Calculated properties

compound; symmetry; system; method; result
Zn3Se2Te; P3m1; P_Se (site 1 of 2), sublattice concentration 1/8; DFT-r2SCAN; "cell parameter a 4.072 Å; cell parameter along the c axis 10.15 Å; average nearest-neighbor distance at the 4-coordinate dopant site 2.307 Å; change in average atomic volume -1.351 %"
Al3AgNi2; P4/mmm; -; DFT-r2SCAN; "cell parameter a 2.871 Å; cell parameter along the c axis 9.598 Å; ρ 6.426 g cm⁻³; mean nearest-neighbour distance 2.527 Å; minimum interatomic distance 2.461 Å"
Y2HfO5; C2/c; -; DFT-HSE06; "cell parameter a 11.73 Å; b-axis lattice constant 5.489 Å; cell parameter along the c axis 7.633 Å"
Ba3InSe4Br; Fmmm; S substituting for Br, 1 in 4; DFT-r2SCAN; "cell parameter a 12.35 Å; b-axis lattice constant 12.31 Å; cell parameter along the c axis 15.11 Å; average nearest-neighbor distance at the 4-coordinate dopant site 3.192 Å; change in average atomic volume -0.346 %"